| Formula | Space group | Method | Volume [Å³ per atom] |
|---|---|---|---|
| (NH₄)₄NbW₃O₁₂ | No. 119 | DFT (r2SCAN) | 7 |
| SrTiSiO5 | C2/c | PBE0 | 12 |